compound & case & functional & shortest nonbonded H···O distance between adsorbate H and surface O [Å] & largest adsorption-induced change in C-F bond length [Å] & largest adsorption-induced change in C-H bond length [Å] \\
\hline
CHF₃ adsorbate on a hydroxylated In₂O₃(111) surface (bixbyite structure) with a bridging OH coverage of 3.4 per nm² & coverage 0.56 per nm², intact & r2SCAN+rVV10 & 2.27 & 0.017 & -0.003 \\